Calculated properties

triclinic Rb2Ba3Cu2Sb2S10 (P-1, no. 2), Cl substitutional on S (Cl_{S}) (next to 1 Sb), 1/20 substitution by DFT-HSE06 => substitution energy -0.54 eV
trigonal ScGa2Al3N6 (P3m1, no. 156), O substitutional on N (O_{N}) (site 4 of 6), 1/18 substitution by MACE-MPA-0 (machine-learned potential) => substitution energy -2.01 eV
rhombohedral Rh3Zn (R-3m, no. 166), Au substitutional on Zn (Au_{Zn}) (site 2 of 2), 1/9 substitution by vdW-DF2 (remark: doubtful: it includes the strain energy of another functional's geometry) => substitution energy 1.32 eV
Pd14ZnAs (Amm2), Rh substituting for Pd (site 1 of 7), 1 in 28 by PET-OMAD-S (machine-learned potential) => substitution energy 0.56 eV
tetragonal Mg2Ge (P4/nmm, no. 129), Cd substitutional on Mg (Cd_{Mg}) (12-fold site), 1/16 substitution by DFT-HSE06 => substitution energy 0.39 eV
Zr2InN MAX phase, Al substitutional on In (Al_{In}), 1/8 substitution by SG4 (remark: doubtful: it includes the strain energy of another functional's geometry) => substitution energy 0.14 eV
Cd6SSe2Te3 (Cm), Mg substituting for Cd (site 5 of 6), 1 in 18 by DFT-PBEsol => substitution energy -1.34 eV
hexagonal TiCu3 (P63/mmc, no. 194), Li substitutional on Cu (Li_{Cu}), 1/18 substitution by DFT-PBEsol => substitution energy 0.39 eV
hexagonal MnFe6Ga (P-6m2, no. 187), Au substitutional on Fe (Au_{Fe}) (site 2 of 2), 1/18 substitution by DFT-r2SCAN (remark: doubtful: it includes the strain energy of another functional's geometry) => substitution energy -1.02 eV
trigonal Pt2Cu (P3m1, no. 156), Au substitutional on Cu (Au_{Cu}) (next to 3 Cu and 9 Pt), 1/12 substitution by DFT-r2SCAN => substitution energy 0.39 eV
tetragonal ScPd5Si (P4/mmm, no. 123), Pb substitutional on Si (Pb_{Si}), 1/4 substitution by DFT-r2SCAN => substitution energy 2.59 eV
cubic Mg2SiO4 (Fd-3m, no. 227), Re substitutional on Mg (Re_{Mg}), 1/8 substitution by r2SCAN+rVV10 (remark: doubtful: it includes the strain energy of another functional's geometry) => substitution energy 7.18 eV
MnFe5PtPd (Amm2), Ni substituting for Pt, 1 in 4 by DFT-r2SCAN => substitution energy 0.59 eV
rhombohedral SrRuIr2Ga4 (R-3m, no. 166), Na substitutional on Sr (Na_{Sr}), 1/4 substitution by SevenNet-0 (machine-learned potential) => substitution energy 1.28 eV
Bi2Sb4Se3Te6 (P1), As substituting for Se (next to 1 Bi and 5 Sb), 1 in 6 by rSCAN (remark: doubtful: it includes the strain energy of another functional's geometry) => substitution energy 1.22 eV
hexagonal WRh3 (P63/mmc, no. 194), Fe substitutional on W (Fe_{W}), 1/6 substitution by PET-OMat-S (machine-learned potential) => substitution energy 1.02 eV